Computed values

At the HSE06 on r2SCAN geometries level, an O atom (bonded to 1 In and 3 Zn; 2.64 Å from the defect) at two interstitial H from a split H2 (charge 0; as one H on metal and a hydroxyl; the metals nearest to either H are Zn at 1.7 Å, In at 2.1 Å, In at 2.6 Å, In at 2.8 Å and In at 2.9 Å) in a-InZnO (In:Zn = 2:1) (remark: such values missed their lab check; a learned potential made the glass) shows a quadrupole coupling C_Q of ¹⁷O of -1.44 MHz.
According to RPBE, hexagonal Pd2Si (dipalladium silicide) (space group P-62m) (Fe2P-type structure, in shear on (01-10) along [0001], other stresses relaxed) (remark: past the first instability in r2SCAN) has a true shear stress (at 18.4% shear strain) of 9.55 GPa, a true shear stress (at 19.2% shear strain) of 7.08 GPa and a true shear stress (at 21% shear strain) of 4.35 GPa.